Relaxed structures from a DFT study of C on Si's site next to a vacancy of N in Si3N4 (P63/m)

They can include metastable forms and reference structures, such as a clean host or a free molecule. Learned potentials proposed many of the starting structures, and made any amorphous part.

A periodic cell (CN95Si71, charge -3), relaxed in HSE06:
167
Lattice="0 -13.173 0 11.4082 -6.5865 0 -3.8027 6.5865 11.6245" pbc="T T T"
N 8.659 -15.39 0.715
Si 10.032 -14.34 0.722
N 5.275 -12.935 0.721
N 1.367 -11.241 0.748
N 8.96 -11.217 0.723
Si -0.192 -10.519 0.732
Si 7.373 -10.507 0.715
N 0.008 -8.792 0.726
N 4.806 -8.765 0.726
N 7.596 -8.795 0.694
Si 1.593 -8.103 0.723
Si 9.197 -8.126 0.704
Si 6.221 -7.765 0.699
N 1.378 -6.384 0.724
N 9.02 -6.388 0.72
N 5.158 -4.678 0.718
N 0.954 -2.208 0.73
Si 5.387 -14.657 0.809
Si 3.563 -3.9 0.775
N 3.889 -2.255 1.068
Si 0.194 -2.664 2.095
N 10.39 -17.587 2.19
Si 7.857 -15.863 2.184
N 6.365 -15.067 2.185
N 9.971 -13.387 2.173
Si 5.172 -12.044 2.193
Si 2.13 -11.761 2.238
Si 9.801 -11.654 2.18
N 3.757 -11.043 2.197
N 6.561 -10.973 2.182
Si 3.989 -9.318 2.17
N 2.43 -8.551 2.177
N 9.967 -8.594 2.174
N 6.226 -6.829 2.157
Si 1.342 -5.441 2.186
Si 8.992 -5.444 2.175
Si 6.023 -5.108 2.159
N 2.779 -4.493 2.203
N -0.029 -4.412 2.215
N 7.61 -4.408 2.175
C 3.639 -1.608 2.36
Si 2.207 -0.833 3.191
N 8.671 -15.394 3.646
Si 5.397 -14.653 3.562
Si 10.02 -14.314 3.637
N 8.958 -11.216 3.638
Si -0.23 -10.461 3.646
Si 7.38 -10.501 3.636
N -0.011 -8.755 3.633
N 4.804 -8.776 3.623
N 7.589 -8.789 3.643
Si 1.591 -8.115 3.635
Si 9.18 -8.117 3.618
Si 6.212 -7.76 3.622
N 1.385 -6.395 3.641
N 9.016 -6.386 3.633
N 5.186 -4.784 3.631
Si 3.621 -4.047 3.637
N 3.982 -2.406 3.587
N 0.958 -2.064 3.551
N 5.306 -12.92 3.684
N 1.367 -11.071 3.67
N 2.396 -0.191 4.936
Si 0.223 -2.621 5.01
Si 5.201 -11.997 5.106
Si 2.212 -11.644 5.063
N 3.808 -10.965 5.108
N 6.589 -10.958 5.113
Si 4.01 -9.257 5.091
N 2.433 -8.538 5.097
N -1.413 -6.779 5.087
N 6.213 -6.828 5.095
Si 1.363 -5.435 5.086
Si 8.985 -5.431 5.083
Si 6.029 -5.106 5.086
Si -1.585 -5.048 5.088
N 2.797 -4.472 5.098
N 0.008 -4.357 5.062
N 7.603 -4.4 5.081
Si 7.813 -2.674 5.087
N -1.393 -1.969 5.076
N 6.267 -1.931 5.069
N -1.027 2.178 5.094
Si 2.435 -1.141 6.4
N 8.634 -15.367 6.538
N 5.216 -12.958 6.548
N 1.375 -11.207 6.531
N 8.993 -11.197 6.548
Si -0.21 -10.499 6.543
N -0.001 -8.785 6.533
N 4.816 -8.756 6.55
Si 9.202 -8.101 6.533
Si -1.388 -7.738 6.547
N 1.389 -6.382 6.541
N 9.015 -6.376 6.538
N 5.183 -4.628 6.53
Si 3.599 -3.908 6.522
N 1.02 -2.154 6.485
N 3.815 -2.193 6.472
Si 5.413 -1.515 6.503
Si 7.413 -10.494 6.556
N 7.615 -8.779 6.564
Si 1.584 -8.104 6.551
Si 6.23 -7.754 6.552
N 2.408 -0.215 7.914
Si 5.184 -12.013 7.996
N 3.799 -10.975 7.996
N 6.585 -10.987 8
Si 3.999 -9.258 8.001
N 2.419 -8.554 8.004
N -1.416 -6.805 7.976
N 6.19 -6.79 7.996
Si 1.383 -5.429 7.992
Si -1.587 -5.087 8.02
Si 6.016 -5.06 7.992
N 0.007 -4.385 7.979
N 2.784 -4.398 7.972
N 7.604 -4.387 7.98
Si 0.22 -2.667 7.952
Si 7.829 -2.661 8.009
N -1.365 -1.952 7.98
N 6.229 -1.97 7.971
Si -2.422 1.164 7.994
Si 2.21 1.506 7.975
N -1.013 2.171 7.996
N 7.596 -8.764 9.448
N 1.458 -6.371 9.434
N 5.164 -4.625 9.438
N -2.418 -4.548 9.441
Si 3.581 -3.911 9.437
N 1.014 -2.154 9.411
N 3.799 -2.196 9.396
Si -2.211 -1.512 9.438
Si 5.394 -1.525 9.426
Si 2.427 -1.155 9.384
N -2.39 0.213 9.442
N 5.207 0.207 9.44
N 1.371 1.941 9.432
N -2.783 4.412 9.447
Si 7.407 -10.487 9.451
N 0.008 -8.794 9.47
N 4.804 -8.759 9.454
Si 1.579 -8.099 9.476
Si -1.379 -7.706 9.527
Si 6.21 -7.737 9.453
Si -0.209 2.68 9.46
N -1.256 -6.703 10.791
Si 5.185 -12.018 10.896
N 3.792 -10.987 10.895
N 6.585 -10.994 10.897
Si 3.987 -9.264 10.912
N 2.405 -8.559 10.932
N 6.18 -6.793 10.902
Si 1.337 -5.431 10.896
Si -1.569 -5.121 10.899
Si 6.017 -5.057 10.895
N 2.765 -4.397 10.88
N 7.595 -4.396 10.862
N 0.003 -4.343 10.902
Si 0.211 -2.658 10.879
N 6.199 -1.989 10.866
N -1.369 -1.939 10.89
N 2.397 -0.228 10.862
Si -2.432 1.174 10.901
Si 2.198 1.498 10.893
N -1.005 2.169 10.912
Si -3.564 3.948 10.95

A periodic cell (CN95Si71, charge -1), relaxed in HSE06:
167
Lattice="0 -13.173 0 11.4082 -6.5865 0 -3.8027 6.5865 11.6245" pbc="T T T"
N 3.678 -2.148 0.609
C 2.42 -1.257 0.634
N 8.62 -15.339 0.727
Si 5.296 -14.705 0.71
Si 10.051 -14.353 0.733
N 5.227 -12.976 0.736
N 8.985 -11.202 0.721
Si 7.397 -10.498 0.723
N 0.022 -8.834 0.74
N 4.816 -8.818 0.733
N 7.605 -8.779 0.726
Si 1.599 -8.122 0.732
Si 9.206 -8.104 0.718
Si 6.201 -7.757 0.736
N 1.405 -6.394 0.727
N 8.998 -6.378 0.736
N 5.146 -4.571 0.723
Si 3.538 -3.856 0.691
N 1.168 -2.163 0.653
Si -0.166 -10.573 0.778
N 1.366 -11.415 0.854
Si 0.302 -2.603 2.113
N 10.373 -17.582 2.215
Si 7.788 -15.832 2.168
N 6.19 -15.152 2.155
N 10.023 -13.361 2.172
Si 5.205 -12.026 2.18
Si 9.845 -11.621 2.174
N 3.784 -11.054 2.207
N 6.598 -10.994 2.181
Si 3.991 -9.329 2.184
N 2.431 -8.569 2.185
N 10.07 -8.538 2.152
N 6.157 -6.781 2.177
Si 1.385 -5.413 2.168
Si 8.966 -5.422 2.187
Si 5.976 -5.04 2.176
N 2.771 -4.378 2.164
N 7.582 -4.381 2.179
N 0.026 -4.339 2.154
Si 2.227 -11.889 2.35
N 3.766 -2.083 3.548
Si 2.431 -0.908 3.503
N 8.603 -15.319 3.62
Si 5.384 -14.675 3.615
Si 10.019 -14.302 3.633
N 5.245 -12.952 3.642
N 8.998 -11.186 3.635
Si 7.406 -10.492 3.636
N -0.014 -8.76 3.64
N 4.825 -8.792 3.624
N 7.614 -8.772 3.617
Si 1.588 -8.101 3.629
Si 9.216 -8.1 3.608
Si 6.215 -7.745 3.622
N 1.417 -6.367 3.622
N 8.999 -6.377 3.633
N 5.145 -4.567 3.631
Si 3.559 -3.814 3.601
N 1.044 -2.035 3.572
N 1.355 -11.166 3.7
Si -0.22 -10.479 3.66
Si 0.251 -2.614 5.031
Si 5.188 -12.007 5.095
Si 2.205 -11.642 5.132
N 3.806 -10.969 5.109
N 6.604 -10.995 5.096
Si 4.015 -9.26 5.086
N 2.433 -8.543 5.082
N -1.407 -6.768 5.094
N 6.176 -6.789 5.074
Si 1.391 -5.404 5.069
Si 8.973 -5.428 5.086
Si 5.989 -5.056 5.071
Si -1.57 -5.036 5.097
N 2.777 -4.357 5.065
N 7.589 -4.388 5.075
N 0.022 -4.346 5.052
Si 7.804 -2.669 5.071
N -1.36 -1.955 5.066
N 6.212 -1.974 5.074
N 2.398 -0.178 5.135
N -1.042 2.191 5.105
N 8.615 -15.344 6.523
N 5.226 -12.963 6.546
N -0.002 -8.776 6.529
N 4.827 -8.765 6.54
N 7.612 -8.785 6.53
Si 1.591 -8.099 6.532
Si 9.206 -8.112 6.525
Si -1.384 -7.735 6.544
Si 6.229 -7.744 6.531
N 1.419 -6.366 6.522
N 9.005 -6.389 6.531
N 5.163 -4.63 6.537
Si 3.587 -3.901 6.531
N 1.021 -2.17 6.529
N 3.807 -2.191 6.537
Si 5.393 -1.516 6.534
Si 2.424 -1.148 6.539
N 1.372 -11.184 6.579
N 9 -11.201 6.57
Si -0.217 -10.493 6.551
Si 7.41 -10.504 6.557
Si 5.194 -12.021 8.004
N 3.81 -10.983 8.003
N 6.608 -11.012 8.015
Si 4.015 -9.264 7.992
N 2.435 -8.551 7.982
N -1.401 -6.816 8.014
N 6.202 -6.809 7.993
Si 1.383 -5.437 7.991
Si -1.586 -5.096 8.04
Si 6.005 -5.084 7.987
N 0 -4.403 7.997
N 2.782 -4.408 7.987
N 7.595 -4.407 7.973
Si 0.215 -2.688 7.979
Si 7.811 -2.69 7.973
N -1.372 -1.981 7.984
N 6.228 -1.976 7.987
N 2.392 -0.218 8.014
Si -2.431 1.139 7.988
Si 2.216 1.508 8.012
N -1.027 2.154 7.99
N 0.012 -8.822 9.399
N 7.615 -8.819 9.448
Si 1.587 -8.125 9.438
Si 6.236 -7.767 9.447
N 1.414 -6.395 9.44
N 5.171 -4.637 9.443
Si 3.589 -3.919 9.446
Si -2.208 -1.542 9.443
N -2.408 0.181 9.436
Si -0.212 2.647 9.44
N -2.778 4.368 9.409
Si 7.425 -10.545 9.485
N 4.816 -8.766 9.451
Si -1.373 -7.798 9.471
N -2.417 -4.711 9.526
N 1.016 -2.211 9.451
N 3.806 -2.201 9.458
Si 5.404 -1.526 9.45
Si 2.411 -1.169 9.461
N 5.213 0.201 9.456
N 1.376 1.952 9.454
Si 5.183 -12.018 10.911
N 3.797 -10.979 10.907
N 6.605 -11.024 10.935
Si 3.995 -9.255 10.906
N 2.402 -8.569 10.902
N 6.22 -6.812 10.9
Si 1.376 -5.456 10.906
Si 6.019 -5.08 10.896
N -0.029 -4.454 10.925
N 2.778 -4.42 10.898
N 7.604 -4.4 10.889
Si 0.196 -2.736 10.901
N -1.374 -1.992 10.9
N 6.258 -1.969 10.898
N 2.365 -0.212 10.915
Si -2.433 1.134 10.89
Si 2.197 1.523 10.915
N -1.031 2.138 10.875
Si -3.542 3.91 10.887
N -1.406 -6.973 10.983
Si -1.593 -5.249 11.01

A periodic cell (CN95Si71, charge +1), relaxed in HSE06:
167
Lattice="0 -13.173 0 11.4082 -6.5865 0 -3.8027 6.5865 11.6245" pbc="T T T"
N 8.582 -15.311 0.727
Si 5.21 -14.66 0.724
Si 2.629 -14.343 0.725
Si 10.013 -14.321 0.727
N 5.242 -12.921 0.72
N 1.364 -11.206 0.73
N 9.012 -11.18 0.723
Si -0.232 -10.516 0.736
Si 7.412 -10.498 0.717
N -0.032 -8.803 0.732
N 4.821 -8.758 0.728
N 7.623 -8.779 0.72
Si 1.566 -8.164 0.728
Si 9.214 -8.095 0.726
Si 6.234 -7.757 0.726
N 1.352 -6.444 0.726
N 8.991 -6.372 0.732
N 4.989 -4.675 0.725
C 3.624 -4.597 0.726
N 1.164 -2.195 0.724
N 2.943 -4.574 1.944
N 6.131 -15.175 2.138
Si 1.37 -5.469 2.131
N 7.558 -4.378 2.139
N 10.364 -17.58 2.196
Si 7.754 -15.82 2.157
N 2.435 -13.375 2.177
N 10.007 -13.365 2.179
Si 5.192 -11.998 2.179
Si 2.213 -11.654 2.179
Si 9.842 -11.636 2.18
N 3.803 -10.969 2.185
N 6.602 -10.987 2.175
Si 4.013 -9.259 2.183
N 2.417 -8.574 2.18
N 10.077 -8.534 2.167
N 6.183 -6.793 2.171
Si 8.961 -5.421 2.183
Si 5.996 -5.083 2.196
N 0.046 -4.375 2.165
Si 0.263 -2.65 2.155
Si 3.632 -3.942 3.537
N 3.779 -2.223 3.518
N 8.578 -15.327 3.609
Si 5.371 -14.692 3.613
Si 10.006 -14.326 3.626
N 5.212 -12.967 3.628
N 1.363 -11.213 3.633
N 9.001 -11.187 3.629
Si 7.409 -10.491 3.628
N -0.016 -8.778 3.642
N 4.819 -8.756 3.638
N 7.62 -8.773 3.617
Si 1.584 -8.114 3.63
Si 9.215 -8.095 3.625
Si 6.229 -7.746 3.636
N 1.437 -6.374 3.6
N 9.001 -6.369 3.638
N 5.188 -4.635 3.631
N 1.035 -2.186 3.63
Si 2.418 -1.15 3.62
Si -0.221 -10.499 3.65
N 2.796 -4.412 5
Si 5.186 -12.015 5.083
Si 2.206 -11.656 5.084
N 3.799 -10.977 5.091
N 6.593 -10.994 5.079
Si 4.007 -9.26 5.091
N 2.415 -8.561 5.086
N -1.414 -6.795 5.084
N 6.2 -6.797 5.088
Si 1.387 -5.428 5.059
Si 8.987 -5.427 5.1
Si -1.588 -5.067 5.088
Si 6.023 -5.076 5.093
N 0.005 -4.393 5.077
N 7.604 -4.388 5.076
Si 0.212 -2.676 5.081
Si 7.797 -2.668 5.075
N -1.367 -1.956 5.084
N 6.203 -1.979 5.069
N 2.401 -0.212 5.078
N -1.022 2.185 5.119
N 8.611 -15.346 6.529
N 5.212 -12.963 6.539
N 1.366 -11.213 6.545
N 8.983 -11.206 6.542
Si 7.397 -10.498 6.538
N 7.606 -8.78 6.536
Si 1.583 -8.103 6.541
Si 9.198 -8.102 6.541
Si -1.392 -7.742 6.539
Si 6.22 -7.746 6.545
N 1.421 -6.374 6.518
N 5.175 -4.62 6.528
Si 3.592 -3.913 6.492
N 1.018 -2.181 6.536
N 3.8 -2.198 6.504
Si 5.39 -1.515 6.533
Si 2.419 -1.16 6.531
Si -0.215 -10.498 6.585
N -0.009 -8.781 6.575
N 4.807 -8.755 6.55
N 9.022 -6.372 6.559
Si 5.184 -12.014 7.993
N 3.8 -10.974 8.005
N 6.584 -10.992 7.993
Si 3.994 -9.254 8.003
N 2.397 -8.567 8.004
N -1.402 -6.798 7.996
N 6.191 -6.794 7.997
Si 1.386 -5.428 7.977
Si -1.592 -5.069 7.998
Si 6.013 -5.068 7.987
N 0.001 -4.392 7.991
N 2.792 -4.407 7.962
N 7.606 -4.392 7.992
Si 0.209 -2.675 7.992
Si 7.813 -2.675 7.989
N -1.378 -1.969 7.997
N 6.232 -1.96 7.99
N 2.398 -0.212 7.987
Si -2.419 1.159 8.017
Si 2.22 1.51 7.981
N -1.01 2.178 8.078
N 7.592 -8.778 9.45
N 1.412 -6.38 9.436
N 5.195 -4.601 9.442
Si 3.604 -3.905 9.424
N 1.02 -2.171 9.445
N 3.816 -2.188 9.443
Si 2.426 -1.159 9.44
N 1.384 1.95 9.443
N -2.771 4.402 9.441
Si 7.388 -10.5 9.451
N 4.775 -8.739 9.47
Si 1.568 -8.105 9.46
Si -1.386 -7.737 9.454
Si 6.205 -7.74 9.454
N -2.435 -4.625 9.452
Si -2.217 -1.527 9.451
Si 5.41 -1.51 9.452
N -2.367 0.214 9.476
N 5.196 0.216 9.453
Si -0.172 2.645 9.54
N -0.024 -8.809 9.56
Si 5.158 -12.008 10.906
N 3.754 -10.964 10.941
N 6.562 -10.995 10.901
Si 3.951 -9.233 10.92
N 2.328 -8.589 10.935
N -1.367 -6.789 10.898
N 6.204 -6.778 10.9
Si 1.39 -5.412 10.886
Si -1.588 -5.067 10.905
Si 6.038 -5.05 10.892
N 0.001 -4.383 10.895
N 2.8 -4.401 10.881
N 7.651 -4.374 10.906
Si 0.211 -2.673 10.898
N -1.384 -1.986 10.902
N 6.273 -1.948 10.908
N 2.38 -0.207 10.905
Si -2.434 1.118 10.945
Si 2.193 1.504 10.879
Si -3.541 3.937 10.917
N -0.861 2.013 11.133

A periodic cell (CN95Si71, charge +3), relaxed in HSE06:
167
Lattice="0 -13.173 0 11.4082 -6.5865 0 -3.8027 6.5865 11.6245" pbc="T T T"
Si 11.154 -17.101 0.738
N 8.596 -15.319 0.726
Si 6.02 -14.394 0.721
Si 10.039 -14.317 0.727
Si 1.851 -13.925 0.729
N 5.252 -12.93 0.717
N 1.341 -11.251 0.732
N 8.997 -11.199 0.721
Si 7.407 -10.5 0.713
N -0.023 -8.812 0.733
N 4.821 -8.756 0.727
N 7.605 -8.789 0.718
Si 1.572 -8.163 0.729
Si 9.191 -8.122 0.727
Si 6.229 -7.755 0.724
N 1.355 -6.449 0.726
N 9.025 -6.397 0.735
N 4.998 -4.659 0.725
C 3.629 -4.593 0.726
N 0.966 -2.147 0.726
N 2.943 -4.567 1.939
Si 1.377 -5.477 2.132
N 7.578 -4.414 2.139
N 10.358 -17.577 2.205
Si 7.882 -15.901 2.205
N 6.305 -15.112 2.189
N 10 -13.379 2.182
N 2.325 -13.324 2.2
Si 5.186 -11.973 2.207
Si 9.824 -11.656 2.18
Si 2.205 -11.563 2.218
N 3.805 -10.961 2.169
N 6.603 -11.003 2.173
Si 4.02 -9.239 2.181
N 2.414 -8.593 2.178
N 10.026 -8.562 2.188
N 6.18 -6.797 2.168
Si 8.978 -5.459 2.193
Si 5.999 -5.092 2.193
N 0.035 -4.4 2.159
Si 0.177 -2.695 2.21
N 3.799 -2.208 3.438
Si 3.64 -3.937 3.521
N 8.651 -15.371 3.643
Si 5.384 -14.678 3.617
Si 10.036 -14.32 3.645
N 5.185 -12.963 3.621
N 8.997 -11.196 3.629
Si 7.408 -10.497 3.634
N 0.001 -8.77 3.646
N 4.816 -8.757 3.633
N 7.603 -8.781 3.625
Si 1.597 -8.114 3.636
Si 9.191 -8.106 3.65
Si 6.223 -7.746 3.637
N 1.449 -6.375 3.597
N 5.207 -4.605 3.621
N 1.028 -2.201 3.623
Si 2.412 -1.173 3.623
N 1.359 -11.173 3.655
Si -0.234 -10.48 3.67
N 9.011 -6.381 3.652
N 2.803 -4.399 4.983
Si 5.182 -12.012 5.093
Si 2.204 -11.654 5.097
N 3.796 -10.979 5.083
N 6.59 -11.003 5.078
Si 4.009 -9.26 5.088
N 2.423 -8.559 5.09
N -1.403 -6.792 5.095
N 6.197 -6.791 5.081
Si 1.396 -5.424 5.052
Si 8.993 -5.429 5.112
Si -1.585 -5.067 5.089
Si 6.028 -5.071 5.091
N 0.009 -4.394 5.072
N 7.61 -4.389 5.08
Si 0.209 -2.68 5.095
Si 7.815 -2.675 5.091
N -1.37 -1.967 5.092
N 6.22 -1.969 5.057
N 2.397 -0.216 5.064
N -1.021 2.189 5.133
N 8.619 -15.342 6.541
N 5.209 -12.968 6.536
N 8.982 -11.21 6.538
Si 7.398 -10.498 6.535
N 4.815 -8.758 6.538
N 7.608 -8.781 6.536
Si 1.593 -8.099 6.541
Si 9.2 -8.101 6.549
Si 6.225 -7.744 6.536
N 1.426 -6.372 6.51
N 5.18 -4.613 6.523
Si 3.596 -3.911 6.482
N 1.024 -2.183 6.537
N 3.804 -2.195 6.481
Si 5.395 -1.518 6.525
Si 2.421 -1.158 6.529
N 1.369 -11.213 6.554
Si -0.21 -10.494 6.598
N 0.001 -8.777 6.597
Si -1.383 -7.74 6.55
N 9.032 -6.371 6.569
Si 5.187 -12.019 7.989
N 3.805 -10.977 8.003
N 6.585 -10.996 7.988
Si 4.012 -9.262 7.984
N 2.416 -8.556 8.01
N -1.4 -6.801 8.018
N 6.196 -6.789 7.987
Si 1.385 -5.423 7.96
Si -1.593 -5.066 7.989
Si 6.017 -5.066 7.979
N -0.001 -4.393 7.994
N 2.792 -4.41 7.952
N 7.612 -4.392 7.999
Si 0.21 -2.675 7.989
Si 7.811 -2.679 7.984
N -1.371 -1.969 7.999
N 6.229 -1.97 7.982
N 2.396 -0.209 7.986
Si -2.409 1.163 8.024
Si 2.224 1.512 7.985
N -1.004 2.194 8.096
Si 7.374 -10.481 9.437
N 4.849 -8.787 9.434
Si 6.234 -7.734 9.435
N 1.389 -6.374 9.435
N -2.439 -4.585 9.434
N 5.192 -4.608 9.438
Si 3.603 -3.911 9.41
N 1.017 -2.173 9.444
N 3.799 -2.196 9.428
Si -2.204 -1.527 9.449
Si 5.386 -1.522 9.429
Si 2.42 -1.16 9.433
N 5.203 0.202 9.445
N 7.608 -8.771 9.452
Si 1.582 -8.09 9.45
Si -1.39 -7.758 9.458
N -2.355 0.213 9.48
N 1.402 1.978 9.454
N -2.778 4.389 9.454
N -0.002 -8.793 9.641
Si -0.164 2.651 9.557
N 3.775 -11.001 10.943
N 6.555 -10.993 10.898
Si 4.08 -9.315 10.87
N 2.503 -8.525 10.879
N 6.196 -6.791 10.896
N -1.475 -6.738 10.883
Si 1.385 -5.386 10.852
Si 6.02 -5.069 10.888
Si -1.595 -4.977 10.87
N 0.005 -4.375 10.909
N 2.801 -4.415 10.876
N 7.639 -4.399 10.913
Si 0.218 -2.653 10.897
Si 7.782 -2.694 10.868
N -1.386 -2.005 10.906
N 6.222 -1.977 10.89
N 2.378 -0.211 10.903
Si -2.427 1.11 10.945
Si 5.175 1.127 10.902
Si 2.196 1.494 10.882
N -0.861 2.02 11.139

A periodic cell (CN95Si71, charge +2, net moment 1 μB), relaxed in HSE06:
167
Lattice="0 -13.173 0 11.4082 -6.5865 0 -3.8027 6.5865 11.6245" pbc="T T T"
N 8.614 -15.335 0.725
Si 5.52 -14.578 0.722
Si 10.029 -14.318 0.725
Si 2.316 -14.201 0.726
N 5.226 -12.918 0.718
N 1.361 -11.195 0.73
N 9.006 -11.187 0.721
Si -0.241 -10.507 0.736
Si 7.41 -10.499 0.714
N -0.023 -8.8 0.731
N 4.823 -8.757 0.727
N 7.615 -8.783 0.718
Si 1.572 -8.161 0.727
Si 9.204 -8.106 0.726
Si 6.233 -7.755 0.724
N 1.356 -6.443 0.725
N 9.006 -6.383 0.732
N 4.995 -4.662 0.724
C 3.627 -4.591 0.725
N 1.068 -2.183 0.724
N 2.943 -4.567 1.94
Si 1.373 -5.471 2.13
N 7.57 -4.393 2.139
N 10.365 -17.578 2.199
Si 7.826 -15.856 2.173
N 6.22 -15.144 2.163
N 10.004 -13.37 2.179
N 2.38 -13.347 2.19
Si 5.186 -11.982 2.195
Si 2.204 -11.603 2.191
Si 9.832 -11.645 2.178
N 3.802 -10.962 2.179
N 6.601 -10.996 2.172
Si 4.017 -9.247 2.182
N 2.42 -8.575 2.179
N 10.053 -8.546 2.176
N 6.182 -6.793 2.169
Si 8.972 -5.437 2.186
Si 6 -5.085 2.194
N 0.04 -4.386 2.163
Si 0.218 -2.672 2.184
Si 3.636 -3.938 3.527
N 3.791 -2.213 3.475
N 8.614 -15.345 3.622
Si 5.381 -14.684 3.619
Si 10.022 -14.321 3.632
N 5.198 -12.964 3.625
N 1.362 -11.194 3.642
N 8.999 -11.19 3.628
Si 7.408 -10.494 3.63
N -0.006 -8.773 3.644
N 4.82 -8.755 3.635
N 7.613 -8.776 3.619
Si 1.592 -8.111 3.631
Si 9.204 -8.099 3.636
Si 6.228 -7.744 3.636
N 1.444 -6.371 3.598
N 9.007 -6.373 3.643
N 5.198 -4.619 3.625
N 1.033 -2.192 3.626
Si 2.416 -1.158 3.627
Si -0.226 -10.489 3.658
N 2.8 -4.402 4.99
Si 5.184 -12.011 5.089
Si 2.206 -11.652 5.089
N 3.799 -10.976 5.087
N 6.592 -10.997 5.077
Si 4.01 -9.258 5.089
N 2.421 -8.558 5.086
N -1.407 -6.791 5.087
N 6.2 -6.793 5.084
Si 1.392 -5.424 5.054
Si 8.991 -5.426 5.104
Si -1.586 -5.065 5.087
Si 6.027 -5.072 5.091
N 0.007 -4.391 5.074
N 7.608 -4.387 5.076
Si 0.211 -2.676 5.088
Si 7.808 -2.671 5.08
N -1.367 -1.959 5.087
N 6.213 -1.973 5.064
N 2.401 -0.211 5.073
N -1.021 2.189 5.124
N 8.616 -15.342 6.533
N 5.212 -12.964 6.537
N 1.368 -11.211 6.548
N 8.983 -11.206 6.539
Si 7.398 -10.496 6.536
N 4.812 -8.755 6.543
N 7.608 -8.778 6.534
Si 1.589 -8.099 6.538
Si 9.2 -8.099 6.544
Si -1.386 -7.739 6.541
Si 6.224 -7.743 6.54
N 1.425 -6.371 6.512
N 5.178 -4.615 6.524
Si 3.595 -3.911 6.486
N 1.022 -2.18 6.536
N 3.803 -2.195 6.491
Si 5.393 -1.514 6.53
Si 2.421 -1.157 6.531
Si -0.212 -10.494 6.59
N -0.003 -8.777 6.586
N 9.028 -6.369 6.562
Si 5.187 -12.015 7.991
N 3.803 -10.974 8.003
N 6.585 -10.992 7.99
Si 4.005 -9.257 7.994
N 2.408 -8.56 8.004
N -1.4 -6.797 8.003
N 6.195 -6.79 7.991
Si 1.386 -5.423 7.966
Si -1.591 -5.064 7.993
Si 6.015 -5.065 7.982
N 0.001 -4.39 7.991
N 2.793 -4.407 7.956
N 7.609 -4.39 7.993
Si 0.21 -2.673 7.99
Si 7.813 -2.675 7.984
N -1.374 -1.967 7.997
N 6.232 -1.963 7.986
N 2.398 -0.208 7.987
Si -2.413 1.163 8.019
Si 2.223 1.513 7.982
N -1.007 2.189 8.086
Si 7.382 -10.49 9.444
N 7.601 -8.773 9.449
Si 1.578 -8.097 9.449
Si -1.387 -7.744 9.448
Si 6.22 -7.735 9.444
N 1.4 -6.376 9.433
N -2.436 -4.606 9.443
N 5.194 -4.603 9.438
Si 3.604 -3.907 9.417
N 1.021 -2.171 9.443
N 3.809 -2.191 9.435
Si -2.209 -1.524 9.449
Si 5.399 -1.513 9.44
Si 2.425 -1.158 9.437
N 5.2 0.211 9.449
N 1.393 1.966 9.448
N -2.773 4.397 9.445
N 4.811 -8.759 9.452
N -2.36 0.216 9.476
Si -0.167 2.649 9.547
N -0.012 -8.798 9.601
Si 5.169 -12.024 10.904
N 3.766 -10.98 10.941
N 6.562 -10.993 10.899
Si 4.023 -9.27 10.901
N 2.417 -8.557 10.906
N -1.421 -6.761 10.887
N 6.201 -6.783 10.896
Si 1.384 -5.395 10.864
Si 6.028 -5.059 10.889
Si -1.597 -5.016 10.893
N 0.001 -4.376 10.898
N 2.799 -4.408 10.878
N 7.644 -4.386 10.906
Si 0.215 -2.661 10.896
Si 7.823 -2.672 10.889
N -1.381 -1.988 10.901
N 6.249 -1.96 10.899
N 2.379 -0.207 10.903
Si -2.431 1.116 10.944
Si 2.197 1.501 10.879
N -0.86 2.02 11.135
